DFT results

Compound & Space group & Method & Result \\
\hline
PbSi5C6 & P-4m2 & GFN1-xTB (tight binding) & shear modulus (Hill average) 119.2 GPa; Young's modulus (Hill average) 294.6 GPa; elastic constant C11 382.6 GPa; elastic constant C12 53.18 GPa; elastic constant C13 127.8 GPa \\
Al2TeS2 & Cc & PET-OMat-S (machine-learned potential) & shear modulus (Hill average) 19.51 GPa; Young's modulus (Hill average) 48.79 GPa; highest zone-centre vibration of the computed cell 398.7 cm⁻¹; energy of mixing from Al2Te3 and Al2S3 in the Cc structure 47.87 meV/atom; Poisson's ratio (Hill average) 0.251; longitudinal speed of sound in a polycrystal 4.251 km/s \\